1. ScSnSbTe4 [R3m], -2% uniaxial strain along [0001]: SCAN+rVV10 V/N 31.0 Å3/atom
2. MgNb2Ni3 [P4/mmm]: PET-OMat-S (machine-learned potential) minimum optical phonon frequency ω_min at the Γ point (imaginary modes negative) 90.87 cm^-1
3. ZnCdTe2 [R3m]: HSE06 hybrid DFT V/N 32.1 Å3/atom
4. ZnCdSi2P4 [I-4]: r²SCAN+D3(BJ) hole effective mass (harmonic mean over directions) 0.357 m_0
5. InAlSSe2 [Cc]: r2SCAN meta-GGA V/N 26.6 Å3/atom
6. cobalt distannide [I4/mcm], [110] axis strained by +3%, remaining dimensions unchanged: DFT-LDA calculated energy band gap 0.00 eV
7. AlGa3P4 [P-4m2], in the Ga3AlAs4 lattice: DD-r²SCANH+SOC calculated lowest direct bandgap 2.156 eV
8. PdSrP [I41md], [100] axis strained by -1.5%, remaining dimensions unchanged: MACE-MPA-0 (machine-learned potential) strain energy 1.668 meV per atom, uniaxial stress (+ tensile, − compressive) -1.625 GPa
9. Al3Ni2 [Immm], +2% biaxial strain in the (100) plane: BEEF-vdW electronic DOS in a window of about ±0.2 eV centered on the Fermi energy 0.450 states/eV per atom, strain energy 7.564 meV per atom, mean in-plane stress σ_∥ (positive = tensile) 4.349 GPa
10. Au2Nb3 [I4/mmm]: HSE06 hybrid DFT (remark: without LO-TO splitting) highest optical phonon frequency at Γ 254 cm^-1
11. L12 AgPt3 [Pm-3m], (001) plane strained biaxially by +2.4%: GGA-PBEsol (remark: doubtful) strain energy 9.912 meV per atom
12. NbW4Ta2 [R-3m]: r²SCAN+SOC V/N 16.6 Å3/atom
13. La2O [P63mc]: HSE06 hybrid DFT polycrystalline shear modulus in the Voigt-Reuss-Hill approximation 15.62 GPa, Hill-averaged Young's modulus 42.64 GPa, C11 95.07 GPa, C12 41.06 GPa, C13 28.79 GPa, C33 86.99 GPa
14. GaInSc2O6 [P-3m1]: SG4 θ_D^el 428.0 K
15. MgC2 [P42/mnm], +1.6% biaxial strain in the (110) plane, other dimensions held: HLE17 calculated lowest direct bandgap 3.750 eV
16. PbSnCd2Ge2P2As2 [P1], (100) plane strained biaxially by +0.8%: MACE-MPA-0 (machine-learned potential) minimum optical phonon frequency ω_min at the Γ point (imaginary modes negative) 28.70 cm^-1
17. CdSiPAs [I212121]: CAM-B3LYP calculated lowest direct bandgap 4.438 eV
18. K2RbCsBr4 [P2/m]: r2SCAN meta-GGA mass density 3.156 g/cm^3, average nearest-neighbour interatomic distance 3.372 angstrom, unit-cell edge length a 8.396 angstrom, b-axis length 4.838 angstrom, unit cell dimension c 8.455 angstrom, β (conventional cell) 109.3 degrees
19. RuInLiH6 [P312]: RPA@r²SCAN heat of formation -0.04 eV/atom
20. Sn3S4Te2 [P-3m1]: rVV10 heat of formation -0.29 eV/atom
21. B5PAsSb3 [R3m], (10-10) plane strained biaxially by +1.5%: HSE06 hybrid DFT V/N 16.1 Å3/atom
22. LT-PtTiGe: r2SCAN meta-GGA polycrystalline shear modulus in the Voigt-Reuss-Hill approximation 67.52 GPa, Hill-averaged Young's modulus 178.6 GPa, C11 227.7 GPa, C12 138.1 GPa, C44 88.88 GPa, Poisson's ratio (Voigt–Reuss–Hill average) 0.323
23. Mg3Se2Te [Imm2]: mBJ (remark: doubtful) hole effective mass (harmonic mean over directions) 0.856 m_0
24. ZnCuZr2 [P4/mmm], in the Zr2AuZn lattice: GGA-PBEsol minimum optical phonon frequency ω_min at the Γ point (imaginary modes negative) 94.13 cm^-1